{"formula": "gaseous isopropoxodimethylaluminium (AlMe2(OiPr))", "case": "C atom (bonded to 3 H and C; one of 2 alike), isolated molecule", "xc": "r2SCAN on r2SCAN+rVV10 geometries", "net Bader charge of the carbon atom in the ground state [e]": 0.01, "Bader charge of C with the core hole (hole charge included) [e]": -1.12}
{"formula": "clean RuAl(110) surface", "case": "surface Al atom (bonded to 6 Ru and 3 Al, and to 2 C and Ru of the adsorbate; 0.1 Å below the adsorbate-free surface's top heavy atom) beside intact adsorbed tricarbonyl(2,3-dimethylbutadiene)ruthenium, coverage 1.00 × 10¹⁴ cm⁻²", "xc": "PBEsol ΔSCF on r2SCAN+rVV10 geometries", "remark": "its lab check passed, but had no case like this; at best metastable, as a reacted form is lower", "Al 2p3/2 relative binding energy (substrate line set to zero) [eV]": 0.72}
{"formula": "Si–O bond cleavage by HF in the low-k organosilicate cluster model Si(CH₃)(OH)₂-OH in aqueous solution", "case": "associative pathway, 3 additional explicit waters, etchant concentration 1 mol/L", "xc": "LC-ωPBE-D3(BJ)/SMD//B3LYP-D4", "remark": "this method missed its lab check; in ωB97M-V/SMD it lies below a neighboring minimum, so is no barrier from that side", "G_rel of the 2nd TS (2 H transfers, T = 25 °C, zero at isolated reactants) [kJ/mol]": 67.0, "relative Gibbs energy of TS3 (Si-O scission, 25 °C, separated reactants = 0) [kJ/mol]": 32.3}
{"formula": "gas-phase CoCl₂(C₂H₄) fragmenting into CoCl(C₂H₄) and atomic chlorine", "xc": "ωB97M-V//ωB97X-D3(BJ)", "remark": "not checked against measurements", "dissociation energy at 0 K [eV]": 3.02}